Simulation summary

* amorphous SiO2 with 4.1 OH per nm², band of the bend of CH bonded to two C and Hf (mixed with the C-C stretch of CH bonded to two C and Hf; the highest in wavenumber of 6 such; 2 modes per cell) at the reacting site after the step O-H* + (O)2Hf(C5H5)(NMe2)* → (O)3Hf(C5H5)* + HNMe2 (earlier: HfCp(NMe2)3 binds at O-H and loses NMe2 as HNMe2, then the grafted group loses NMe2 as HNMe2 to another O-H), 1.5 nm² cell: rev-vdW-DF2 (remark: not checked against measurements; one small patch, and a learned potential made the glass; the product may have lower forms) infrared intensity (per cell, field normal to the surface) 0.1 km/mol